Simulation summary

When ZnCd3O4 (Pm-3m) is calculated with PBEsol (remark: doubtful: the cell and its end members may not have kept one structure), the mixing enthalpy with respect to Fm3̄m CdO and Fm3̄m ZnO is 72.27 meV atom⁻¹.